crystal; space group; case; method; result
orthorhombic ordered GaAs₀.₅Sb₀.₅(110) slab; Pmn2₁; 8.1 Å film; r2SCAN meta-GGA; ionization potential (IP) 4.91 eV
monoclinic In₃Al₂N₄As; Cm; -; BLYP; density of states within about 0.4 eV of the Fermi energy 0.065 states/eV per atom